We ran r2SCAN+rVV10 on a (100) slab of calcium scandium gallium telluride Ca2ScGaTe5 (Cmc2_1, No. 36) (Ca2ScGaTe5-terminated, with Ca2ScGaTe5 beneath, from the bulk band edges) and found that its ionization potential is 4.99 eV.

When a (10-11) slab of tetrapotassium cadmium hexachloride (K4CdCl6) (R-3c, No. 167) (Cl-terminated, with a half-occupied layer of K and K beneath, from the bulk band edges) is calculated with HSE06, the ionization potential is 6.79 eV.

We ran r2SCAN+U on a (001) slab of yttrium cobalt fluoride Y2CoF8 (C2/m, No. 12) (terminated by a half-occupied layer of Co, with F beneath, from the bulk band edges) and found that its ionization potential is 7.51 eV.

We ran r2SCAN on a (110) slab of johachidolite (AlCaB3O7) (terminated by a half-occupied layer of BO, with O beneath, from the bulk band edges) and found that its ionization potential is 8.28 eV.

When a (10-14) slab of diyttrium trisulfate (Y2(SO4)3) (R-3c, No. 167) (YO2-terminated, with O beneath, from the bulk band edges) is calculated with HSE06, the ionization potential is 8.51 eV.

When CoSi3P3 (100) (P2_1, No. 4) (Si-terminated, with 2 P, Si and Si beneath, from the bulk band edges) is calculated with HSE06, the ionization potential is 5.79 eV.

When Al2Cu2TeS3 (11-1) (C2, No. 5) (CuAlTeS-terminated, with Cu beneath, from the bulk band edges) is calculated with HSE06, the ionization potential is 6.18 eV.

When the (111) surface of Pb2MgTeO6 (Fm-3m) (ending in half a plane of Mg over PbO3, from the bulk band edges) is calculated with HSE06, the ionization potential is 5.90 eV.

We ran r2SCAN on a (101) slab of barium magnesium oxide BaMg2O3 (Immm, No. 71) (terminated by a half-occupied layer of Ba, with O beneath, from the bulk band edges) and found that its ionization potential is 3.28 eV.

We ran r2SCAN+U on a (001) slab of bismuth iron gallium oxide Bi2Fe2Ga2O9 (Pbam, No. 55) (terminated by a half-occupied layer of Bi2O2, with 2 O beneath, from the bulk band edges) and found that its ionization potential is 4.88 eV.

When a (10-10) slab of silver cobalticyanide (Ag3Co(CN)6) (P-31m, No. 162) (terminated by a half-occupied layer of Ag, with 2 N beneath, from the bulk band edges) is calculated with HSE06, the ionization potential is 7.39 eV.

We ran HSE06 on a (10-10) slab of erbium copper tin sulfide Er3CuSnS7 (P6_3, No. 173) (terminated by a half-occupied layer of Cu, with S beneath, from the bulk band edges) (remark: 4f levels left out) and found that its ionization potential is 6.51 eV.

We ran HSE06 on the (110) surface of Cu3POSe3 (Cm) (ending in half a plane of Se over Cu, from the bulk band edges) and found that its ionization potential is 5.58 eV.

We ran r2SCAN+rVV10 on antifluorite dipotassium hexachloroplatinate (110) (terminated by 2 Cl, with K2PtCl2 beneath, from the bulk band edges) and found that its ionization potential is 7.47 eV.

When a (110) slab of silver palladium rhodium oxide AgPdRhO4 (Imma, No. 74) (terminated by 2 O, with PdRh beneath, from the bulk band edges) is calculated with r2SCAN, the ionization potential is 5.59 eV.

When a (010) slab of strontium calcium tin oxide SrCaSn2O6 (Pmn2_1, No. 31) (terminated by 2 O, with Ca beneath, from the bulk band edges) is calculated with r2SCAN, the ionization potential is 7.16 eV.